Computed values

When the band of the bend of OH bonded to Si (mixed with the Si-O stretch of OH bonded to Si; motion of the slab's own bonds; the 3rd highest in wavenumber of 3 such; one mode per cell) at the reacting site before the step O-Ru(C5H5)(CO)2* + H2O → O-Ru(OH)(CO)2* + CpH (earlier: RuCpEt(CO)2 binds at O-H and loses Et as C2H6) on (101) surface of α-cristobalite SiO<sub>2</sub> with 4.9 Q³ silanols/nm² (cell area 1.6 nm²) is calculated with r²SCAN+rVV10 (remark: such values missed their lab check in r2SCAN+rVV10), the vibrational frequency in the harmonic approximation is 878 cm^-1.